DFT results

Calculations on Bi₁₅Mg₃₂TaO₇₂ (bismuth magnesium tantalum oxide) in #143 with HSE06 yield a computed electronic band gap E_g with SOC included of 2.95 eV.
With r2SCAN, we obtain for the (11-1) surface of Cu19Sn16 in P1 an E_surf of 0.84 J/m2.
Calculations on Mg on Y's site in YMoN3 in C2/c with r²SCAN, against HSE06's band edges yield a defect donor level below the conduction band edge of 1.92 eV, a min(E_T − E_V, E_C − E_T) for the deepest defect level of 1.06 eV and a magnesium acceptor binding energy relative to the top of the valence band of 1.06 eV.
Calculations on N in an interstitial position in Fe₇Ni₂ intermetallic in #164 with r2SCAN yield an E_b of one added N atom of -0.77 eV, a ΔV_rel(N_i) of 7.7 Å3 and a total magnetic moment of the cell with one extra N atom relative to the pristine cell of -0.86 μB.
With HSE06, we obtain for Sr₁₆ErSc₁₅O₄₀ (strontium erbium scandium oxide) in #8 (remark: 4f levels left out) a computed E_gap of 5.34 eV.
Calculations on Y₁₂MgCo₅ intermetallic in #71 with r2SCAN yield a formation energy from the elements of -0.07 eV/atom.
Calculations on Mn₁₆O₃₁N in #42 with r²SCAN+U yield a formation energy from the elements of -1.76 eV/atom.
With PBEsol, we obtain for B2 ScRu a total magnetic moment per atom of 0.00 μ_B/atom.
With r²SCAN+rVV10, we obtain for a neutral I vacancy in Ba2InI in Cmcm a vacancy-induced Δμ_tot of 0.00 μB.
Calculations on ZrRh₂Cu intermetallic in #123 with r2SCAN yield a root-mean-square band velocity at E_F of 3.90 10⁵ m/s, an a-axis plasma energy ħω_p of 4.61 eV, an ω_p (E ∥ b) of 4.61 eV and a Drude plasma frequency for E ∥ c of 3.75 eV.
Calculations on Ca₂ZrO₄ (calcium zirconium oxide) in #55 with HSE06 yield a static dielectric constant of 18.4.
With r2SCAN, we obtain for Tl₂SrO₄ (thallium strontium oxide) in #62 a bulk modulus B_0 of 117 GPa.
With r²SCAN+rVV10, we obtain for Ag₆Au₅ intermetallic in #12 a total magnetic moment per atom of 0.00 μ_B/atom.
With r2SCAN, we obtain for Zr₂₆FeP₂₇ (zirconium iron phosphide) in #225 a volumetric mass density of 5.44 g/cc, an E_hull (compound itself excluded from the hull) of 65 meV/atom, a cohesive energy E_c of 5.97 eV/atom and an electronic DOS g(E_F) of 0.45 per eV per atom.
With r2SCAN, we obtain for Sr4MoO6 in R-3c a bulk modulus B_0 of 103 GPa.
Calculations on Ba₄Sb₄S₁₁ in #58 with r²SCAN+rVV10 yield a total magnetic moment per atom of 0.00 μ_B/atom.